We ran r2SCAN+D4 on yttrium chloride (YCl₃) in P6₃/mmc and found that its chain binding energy is 61 meV/Å.